DFT results

With r2SCAN meta-GGA, we obtain for rhombohedral InBN2 (R3m) a lowest optical phonon at the zone centre (negative if imaginary) of 82.68 cm⁻¹.
With r2SCAN meta-GGA, we obtain for tetragonal Pb4Ga4GeS12 (P-42_1c) (+1.2% biaxial strain in the (001) plane) a lowest optical phonon at the zone centre (negative if imaginary) of 27.80 cm⁻¹.
With HSE03, we obtain for tetragonal ordered Ba3Mg0.5Hg0.5 (I4/mmm) a lowest optical phonon at the zone centre (negative if imaginary) of 27.95 cm⁻¹.
Calculations on hexagonal InAl2C (P6_3/mmc) with DFT (PBEsol) yield a lowest optical phonon at the zone centre (negative if imaginary) of 42.42 cm⁻¹.
Calculations on rhombohedral TiNb2Ru4Al (R-3m) with HSE06 hybrid DFT yield a lowest optical phonon at the zone centre (negative if imaginary) of 140.4 cm⁻¹.
Calculations on tetragonal Fe4CoGa5 (P4/mmm) with PET-OMat-S (machine-learned potential) yield a lowest optical phonon at the zone centre (negative if imaginary) of 74.95 cm⁻¹.
Calculations on HgPb4S3Se2 (I4/mmm) with DFT (PBEsol) yield a lowest optical phonon at the zone centre (negative if imaginary) of -55.87 cm⁻¹.
Calculations on trigonal MgP2O6 (P-31m) with DFT (PBEsol) yield a lowest optical phonon at the zone centre (negative if imaginary) of 282.6 cm⁻¹, a mean electronic relative permittivity of 3.205, a long-wavelength refractive index (mean over directions) of 1.790 and a birefringence (extraordinary less ordinary index) of -0.148. When MgP2O6 (amorphous) is measured, the refractive index is 1.4974 (at 546.1 nm).